First-principles data

Crystal & Space group & Case & Theory & Result \\
\hline
HgCd$_{2}$SeS$_{2}$(310) & Cmc2$_{1}$, orthorhombic & HgCd$_{2}$SeS$_{2}$ termination above HgCd$_{2}$SeS$_{2}$ & r²SCAN+rVV10 & energy of filled surface states above the top of the valence band 0.11 eV; tensile surface stress τ averaged over in-plane directions 0.1 N/m \\
orthorhombic perovskite LaScO$_{3}$(001) & - & 2 O termination above O & r2SCAN & energy of filled surface states above the top of the valence band 0.10 eV; offset of the empty surface band minimum below the bulk CBM 0.24 eV; tensile surface stress τ averaged over in-plane directions 2.7 N/m \\
CuFeO$_{3}$(10-11) & R-3, rhombohedral & O termination above Cu, O and Fe & r²SCAN+U & energy of filled surface states above the top of the valence band 0.36 eV; offset of the empty surface band minimum below the bulk CBM 0.15 eV; tensile surface stress τ averaged over in-plane directions 0.2 N/m \\
thortveitite (Sc2Si2O7) & C2/m & (010) surface, ending in Sc over 2 O & r2SCAN & energy of filled surface states above the top of the valence band 0.42 eV; tensile surface stress τ averaged over in-plane directions 0.4 N/m \\
SrBON & P21/c & (001) surface, ending in O over O and Sr2B2N & r2SCAN & energy of filled surface states above the top of the valence band 0.49 eV; offset of the empty surface band minimum below the bulk CBM 0.35 eV; tensile surface stress τ averaged over in-plane directions -0.7 N/m \\
K$_{2}$CuCl$_{4}$·2H$_{2}$O(100) & P4$_{2}$/mnm, tetragonal & 2 Cl termination above 2 H & r2SCAN & energy of filled surface states above the top of the valence band 0.27 eV; tensile surface stress τ averaged over in-plane directions 0.1 N/m \\
Ba$_{5}$Nb$_{2}$O$_{10}$(010) & Cmc2$_{1}$, orthorhombic & O termination above 2 Ba and O & r2SCAN & energy of filled surface states above the top of the valence band 0.20 eV; offset of the empty surface band minimum below the bulk CBM 0.20 eV; tensile surface stress τ averaged over in-plane directions 0.9 N/m \\
Ca2Ru2O7 & Ima2 & (010) surface, ending in half a plane of O over half a plane of Ca2Ru2, half a plane of O and O & r2SCAN & energy of filled surface states above the top of the valence band 0.29 eV; tensile surface stress τ averaged over in-plane directions -0.5 N/m \\